r²SCAN predicts that RuIrGaAl in F4̄3m, #216 has an orbital-resolved DOS at E_F for Ru 4d (eV⁻¹ per Ru atom) of 0.47, an orbital-resolved DOS at E_F for Ir 5d (eV⁻¹ per Ir atom) of 0.23, an orbital-resolved DOS at E_F for Ga 4s (eV⁻¹ per Ga atom) of 0.007, an orbital-resolved DOS at E_F for Ga 4p (eV⁻¹ per Ga atom) of 0.11 and an orbital-resolved DOS at E_F for Al 3p (eV⁻¹ per Al atom) of 0.10.
r²SCAN predicts that Ti₄AsN₃ in P6₃/mmc, #194 has an orbital-resolved DOS at E_F for Ti 3d (eV⁻¹ per Ti atom) of 0.54, an orbital-resolved DOS at E_F for As 4s (eV⁻¹ per As atom) of 0.015, an orbital-resolved DOS at E_F for As 4p (eV⁻¹ per As atom) of 0.098 and an orbital-resolved DOS at E_F for N 2p (eV⁻¹ per N atom) of 0.058.
r2SCAN+U predicts that Ba₃Bi₂MnO₉ in P3̄m1, #164 has an orbital-resolved DOS at E_F for Ba 5d (eV⁻¹ per Ba atom) of 0.001, an orbital-resolved DOS at E_F for Bi 6s (eV⁻¹ per Bi atom) of 0.078, an orbital-resolved DOS at E_F for Bi 6p (eV⁻¹ per Bi atom) of 0.020, an orbital-resolved DOS at E_F for Mn 3d (eV⁻¹ per Mn atom) of 0.27 and an orbital-resolved DOS at E_F for O 2p (eV⁻¹ per O atom) of 0.060.
r²SCAN gives SrTa₂Nb₂O₆ in P4/mmm, #123 an orbital-resolved DOS at E_F for Sr 4d (eV⁻¹ per Sr atom) of 0.029, an orbital-resolved DOS at E_F for Ta 5d (eV⁻¹ per Ta atom) of 0.64, an orbital-resolved DOS at E_F for Nb 4d (eV⁻¹ per Nb atom) of 0.17 and an orbital-resolved DOS at E_F for O 2p (eV⁻¹ per O atom) of 0.033.
r2SCAN+rVV10 predicts that BaAgSe₂ in P4/nmm, #129 has an orbital-resolved DOS at E_F for Ag 4d (eV⁻¹ per Ag atom) of 0.001, an orbital-resolved DOS at E_F for Ba 5d (eV⁻¹ per Ba atom) of 0.039 and an orbital-resolved DOS at E_F for Se 4p (eV⁻¹ per Se atom) of 0.21.
r²SCAN predicts that Mg6ZnIn in P-6m2 has an orbital-resolved DOS at E_F for Zn 3d (eV⁻¹ per Zn atom) of 0.005, an orbital-resolved DOS at E_F for In 5s (eV⁻¹ per In atom) of 0.096 and an orbital-resolved DOS at E_F for In 5p (eV⁻¹ per In atom) of 0.44.
r²SCAN predicts that Ti₈VGa₂ in Immm, #71 has an orbital-resolved DOS at E_F for Ti 3d (eV⁻¹ per Ti atom) of 1.09, an orbital-resolved DOS at E_F for V 3d (eV⁻¹ per V atom) of 0.40, an orbital-resolved DOS at E_F for Ga 4s (eV⁻¹ per Ga atom) of 0.020 and an orbital-resolved DOS at E_F for Ga 4p (eV⁻¹ per Ga atom) of 0.17.
r²SCAN predicts that CaAu₃Al₇ in R3̄c, #167 has an orbital-resolved DOS at E_F for Ca 3d (eV⁻¹ per Ca atom) of 0.63, an orbital-resolved DOS at E_F for Au 5d (eV⁻¹ per Au atom) of 0.060 and an orbital-resolved DOS at E_F for Al 3p (eV⁻¹ per Al atom) of 0.37.
r²SCAN gives Ag₃Ga₃Sn in P6₃/mmc, #194 an orbital-resolved DOS at E_F for Ag 4d (eV⁻¹ per Ag atom) of 0.063, an orbital-resolved DOS at E_F for Ga 4s (eV⁻¹ per Ga atom) of 0.10, an orbital-resolved DOS at E_F for Ga 4p (eV⁻¹ per Ga atom) of 0.45, an orbital-resolved DOS at E_F for Sn 5s (eV⁻¹ per Sn atom) of 0.11 and an orbital-resolved DOS at E_F for Sn 5p (eV⁻¹ per Sn atom) of 0.61.
r²SCAN predicts that full-Heusler Rh₂MnPb has an orbital-resolved DOS at E_F for Rh 4d (eV⁻¹ per Rh atom) of 0.37, an orbital-resolved DOS at E_F for Mn 3d (eV⁻¹ per Mn atom) of 0.10, an orbital-resolved DOS at E_F for Pb 6s (eV⁻¹ per Pb atom) of 0.032 and an orbital-resolved DOS at E_F for Pb 6p (eV⁻¹ per Pb atom) of 0.25.
r²SCAN gives Y3PtAg2In3 in P-62m an orbital-resolved DOS at E_F for Y 4d (eV⁻¹ per Y atom) of 0.77, an orbital-resolved DOS at E_F for Pt 5d (eV⁻¹ per Pt atom) of 0.17, an orbital-resolved DOS at E_F for Ag 4d (eV⁻¹ per Ag atom) of 0.049, an orbital-resolved DOS at E_F for In 5s (eV⁻¹ per In atom) of 0.023 and an orbital-resolved DOS at E_F for In 5p (eV⁻¹ per In atom) of 0.46.
r²SCAN gives LaSc₂Pd₄Al in R3̄m, #166 an orbital-resolved DOS at E_F for La 5d (eV⁻¹ per La atom) of 0.91, an orbital-resolved DOS at E_F for La 4f (eV⁻¹ per La atom) of 0.078, an orbital-resolved DOS at E_F for Sc 3d (eV⁻¹ per Sc atom) of 0.88, an orbital-resolved DOS at E_F for Pd 4d (eV⁻¹ per Pd atom) of 0.12 and an orbital-resolved DOS at E_F for Al 3p (eV⁻¹ per Al atom) of 0.58.
r²SCAN predicts that YPtZn₂ in Cmcm, #63 has an orbital-resolved DOS at E_F for Y 4d (eV⁻¹ per Y atom) of 0.92, an orbital-resolved DOS at E_F for Pt 5d (eV⁻¹ per Pt atom) of 0.18 and an orbital-resolved DOS at E_F for Zn 3d (eV⁻¹ per Zn atom) of 0.011.
r²SCAN predicts that MnPd5Pt6 in Immm has an orbital-resolved DOS at E_F for Mn 3d (eV⁻¹ per Mn atom) of 0.29, an orbital-resolved DOS at E_F for Pd 4d (eV⁻¹ per Pd atom) of 1.37 and an orbital-resolved DOS at E_F for Pt 5d (eV⁻¹ per Pt atom) of 1.52.
r²SCAN gives AgIn4SnS8 in R3m an orbital-resolved DOS at E_F for Ag 4d (eV⁻¹ per Ag atom) of 0.032, an orbital-resolved DOS at E_F for In 5s (eV⁻¹ per In atom) of 0.054, an orbital-resolved DOS at E_F for In 5p (eV⁻¹ per In atom) of 0.033, an orbital-resolved DOS at E_F for Sn 5s (eV⁻¹ per Sn atom) of 0.72, an orbital-resolved DOS at E_F for Sn 5p (eV⁻¹ per Sn atom) of 0.061 and an orbital-resolved DOS at E_F for S 3p (eV⁻¹ per S atom) of 0.16.
r²SCAN gives Ti₂PtGa in P4/mmm, #123 an orbital-resolved DOS at E_F for Ti 3d (eV⁻¹ per Ti atom) of 0.76, an orbital-resolved DOS at E_F for Pt 5d (eV⁻¹ per Pt atom) of 0.24, an orbital-resolved DOS at E_F for Ga 4s (eV⁻¹ per Ga atom) of 0.015 and an orbital-resolved DOS at E_F for Ga 4p (eV⁻¹ per Ga atom) of 0.27.
r²SCAN predicts that Zr₂Ni₆Rh in C2/m, #12 has an orbital-resolved DOS at E_F for Zr 4d (eV⁻¹ per Zr atom) of 0.65, an orbital-resolved DOS at E_F for Ni 3d (eV⁻¹ per Ni atom) of 0.86 and an orbital-resolved DOS at E_F for Rh 4d (eV⁻¹ per Rh atom) of 0.81.
r2SCAN+rVV10 predicts that AgSn2Bi in R-3m has an orbital-resolved DOS at E_F for Ag 4d (eV⁻¹ per Ag atom) of 0.066, an orbital-resolved DOS at E_F for Sn 5s (eV⁻¹ per Sn atom) of 0.097, an orbital-resolved DOS at E_F for Sn 5p (eV⁻¹ per Sn atom) of 0.47, an orbital-resolved DOS at E_F for Bi 6s (eV⁻¹ per Bi atom) of 0.039 and an orbital-resolved DOS at E_F for Bi 6p (eV⁻¹ per Bi atom) of 0.46.
r²SCAN predicts that La2Zn3Sn6 in Cmcm has an orbital-resolved DOS at E_F for La 5d (eV⁻¹ per La atom) of 0.31, an orbital-resolved DOS at E_F for La 4f (eV⁻¹ per La atom) of 0.11, an orbital-resolved DOS at E_F for Zn 3d (eV⁻¹ per Zn atom) of 0.007, an orbital-resolved DOS at E_F for Sn 5s (eV⁻¹ per Sn atom) of 0.027 and an orbital-resolved DOS at E_F for Sn 5p (eV⁻¹ per Sn atom) of 0.22.
r2SCAN+U predicts that Fe₂RhO₆ in P4₂/mnm, #136 has an orbital-resolved DOS at E_F for Fe 3d (eV⁻¹ per Fe atom) of 0.12, an orbital-resolved DOS at E_F for Rh 4d (eV⁻¹ per Rh atom) of 0.36 and an orbital-resolved DOS at E_F for O 2p (eV⁻¹ per O atom) of 0.18.
r²SCAN gives YCoAl in Pnma an orbital-resolved DOS at E_F for Y 4d (eV⁻¹ per Y atom) of 0.34, an orbital-resolved DOS at E_F for Co 3d (eV⁻¹ per Co atom) of 0.51 and an orbital-resolved DOS at E_F for Al 3p (eV⁻¹ per Al atom) of 0.26.
r²SCAN predicts that Pd9Ga2Bi in P4/mmm has an orbital-resolved DOS at E_F for Pd 4d (eV⁻¹ per Pd atom) of 0.72, an orbital-resolved DOS at E_F for Ga 4s (eV⁻¹ per Ga atom) of 0.19, an orbital-resolved DOS at E_F for Ga 4p (eV⁻¹ per Ga atom) of 0.17, an orbital-resolved DOS at E_F for Bi 6s (eV⁻¹ per Bi atom) of 0.024 and an orbital-resolved DOS at E_F for Bi 6p (eV⁻¹ per Bi atom) of 0.24.
r²SCAN predicts that Sc₃PtSn₃ in C2/m, #12 has an orbital-resolved DOS at E_F for Sc 3d (eV⁻¹ per Sc atom) of 0.80, an orbital-resolved DOS at E_F for Pt 5d (eV⁻¹ per Pt atom) of 0.19, an orbital-resolved DOS at E_F for Sn 5s (eV⁻¹ per Sn atom) of 0.017 and an orbital-resolved DOS at E_F for Sn 5p (eV⁻¹ per Sn atom) of 0.29.
r²SCAN predicts that Zr₃CoIr₂ZnAl₂ in Amm2, #38 has an orbital-resolved DOS at E_F for Zr 4d (eV⁻¹ per Zr atom) of 0.72, an orbital-resolved DOS at E_F for Co 3d (eV⁻¹ per Co atom) of 0.61, an orbital-resolved DOS at E_F for Ir 5d (eV⁻¹ per Ir atom) of 0.36, an orbital-resolved DOS at E_F for Zn 3d (eV⁻¹ per Zn atom) of 0.012 and an orbital-resolved DOS at E_F for Al 3p (eV⁻¹ per Al atom) of 0.41.